First-principles data

Compound; System; Theory; Remark; Result
MFM capacitor at V = 0 (film: Pca21 Hf0.5Zr0.5O2 (001), both electrodes: Mo (110)); 8-cation-layer film, cation-ordered, strained bcc Mo electrodes matching the film, abrupt single domain, cubic fluorite taken as zero polarization, W in place of Mo in the top electrode's first plane, the top interface at the head of P; r2SCAN+rVV10; not checked against measurements; out-of-plane polarization at the film center normalized to the bulk value 105 %
amorphous SiO2 with surface densities of 2.1 OSi(CH3)3 and 2.1 OH per nm²; "surface Si atom (bonded to O and 2 C, and to O of the adsorbate; 1.3 Å below the adsorbate-free surface's top heavy atom) beside reacted tBuCOOH (turned into C6H13O2 (with CH3 from the slab, on Si)), at a coverage of 0.69/nm²"; r2SCAN+rVV10; "one small patch, and a learned potential made the glass; the surface is metastable, as it has a lower form; other products may be lower"; "Si–O bond length 1.65 Å; Si–C bond length 1.85 Å; Si–O(ads) bond length 1.64 Å"
the reaction C2H4* → 2 CH2* on Al/Cu-terminated η2-CuAl(001) (axes b < c < a); -; optB88-vdW//rev-vdW-DF2; "the same calculation in rev-vdW-DF2 missed its lab check; a much lower path may exist"; "reaction barrier measured from the adsorbed reactant 2.38 eV; apparent activation energy relative to the gas-phase reactant 0.90 eV"
Ir(111) + 1/4 ML O (fcc hollows, 2×2); "band of the C-H stretch of CH bonded to two C and Ir (the lower in wavenumber of 2 such; one mode per cell) at the reacting site after the step RuCp2 → Ru(C5H5)* + C5H5*, 1.0 nm² surface cell"; GGA-PBEsol; "such values missed their lab check in r2SCAN+rVV10; the product may have lower forms"; harmonic normal-mode frequency 3057 cm⁻¹